* CoNi2Pt5 (#139): LDA density of states N(E) averaged over approximately EF ± 0.4 eV 1.461 states/eV per atom, spin polarization around the Fermi energy -41.30 %, largest on-site spin moment 1.974 μB
* AlNi4Sc (#65): HSE03 calculated VBM–CBM gap 0.00 eV
* Cd3Cu2ZnO6 (C2): BLYP (remark: doubtful) cell volume per atom 18.0 Å3/atom
* ordered TiS0.5Se1.5 (#6), [100] axis strained uniaxially by -3%: HSE06+D3(BJ) cell volume per atom 19.2 Å3/atom
* CuMoNbTi (#216), (001) in-plane biaxial strain of +0.5%: HSEsol (remark: without LO-TO splitting) highest Γ-point phonon frequency 245 cm^-1
* AsNiSc (#216): HSE06 calculated smallest valence-to-conduction band gap at the same k-point 1.639 eV
* clinosafflorite (As2Co): r2SCAN (remark: without LO-TO splitting) highest Γ-point phonon frequency 323 cm^-1
* AuCuMg4 (#97): PET-MAD-S 1.6 (machine-learned potential) (remark: without LO-TO splitting) highest Γ-point phonon frequency 261 cm^-1
* Ti2Zr2N3 (C2/m): PBEsol compression modulus 221 GPa
* BaO2Zn (#152), [1-100] axis strained uniaxially by -2%: PET-MAD-S 1.6 (machine-learned potential) lowest q = 0 optical phonon frequency ν_opt (minus sign if imaginary) 74.87 cm^-1
* TiPdPtAu (I-4m2): PBEsol elastic constant C13 175.8 GPa, elastic constant C33 317.6 GPa, elastic constant C44 114.3 GPa, intraband plasma frequency ωp (isotropic average) 4.181 eV, basal-plane Drude plasma energy ħω_p 3.761 eV, unscreened plasma frequency along c 4.915 eV
* Heusler NbCo2Al (Fm-3m), +0.8% biaxial strain in the (001) plane: r2SCAN+SOC net spin moment 0.50 Bohr magnetons per atom [measured: unstrained NbCo2Al (L2_1, Fm-3m): saturation moment per atom 0.338 μB]
* Co4Mo (#87): PBEsol compression modulus 250 GPa
* ordered Mg0.5Zn0.5Se (#166): WC cell volume per atom 19.9 Å3/atom
* Hg4BeSeTe4 (R3m): r2SCAN formation enthalpy -0.20 eV per atom
* O2Ti (#160): LDA lowest q = 0 optical phonon frequency ν_opt (minus sign if imaginary) -270.3 cm^-1
* Rb2LiRhBr6 (P-3m1), +3% uniaxial strain along [11-20]: HSE06 calculated VBM–CBM gap 2.80 eV
* HKRb2Te (#123): r2SCAN me* 0.45 m_0
* ordered Cd0.4Hg0.4Zn0.2S0.2Te0.8 (#8): LDA (remark: doubtful: it includes the strain energy of another functional's geometry) energy of mixing ΔE_mix (reference states: Cd4ZnSTe4 and Hg4ZnSTe4, both in space group Cm) 5.693 meV/atom
* AuGaTe2 (#122): rev-vdW-DF2 formation enthalpy -0.23 eV per atom
* GeHfZr (#129): HSE06 formation enthalpy -0.67 eV per atom
* CoLaP (#109), lattice parameters set to LaRhP values: LDA density of states N(E) averaged over approximately EF ± 0.2 eV 1.020 states/eV per atom, largest on-site spin moment 0.000 μB
* CuS4V2 (#44), at 20 gigapascals: HSE06 calculated VBM–CBM gap 0.00 eV [measured: CuS4V2 (spinel, Fd-3m) at ambient pressure: band gap 0 eV (a metal, no gap)]
* Pt8W (#139): EAM (force field) (remark: without LO-TO splitting) highest Γ-point phonon frequency 149 cm^-1
* Ag2GeS2Te (#36), +4.5% shear, axes [010] and [001]: PBEsol calculated VBM–CBM gap 0.29 eV
* WPt2 (Immm), at 8 GPa: HSE06 density of states N(E) averaged over approximately EF ± 0.2 eV 0.424 states/eV per atom, Fermi velocity averaged over the Fermi surface 6.970 10⁵ m/s
* AlCuW (#151): r2SCAN cell volume per atom 14.2 Å3/atom
* BaLi4Sb2 (#166): PET-MAD-S 1.6 (machine-learned potential) compression modulus 29 GPa
* Nb2S8WZr (#156): r2SCAN+D3(BJ) formation enthalpy -1.25 eV per atom
* MoGeO2 (C2/m), -1% biaxial strain in the (010) plane: r2SCAN cell volume per atom 11.6 Å3/atom
* SiTa3 (#139): N12 cell volume per atom 16.6 Å3/atom
* BCo2GeLa (#107): r2SCAN intrinsic resistivity at 300 K 34.5 μΩ cm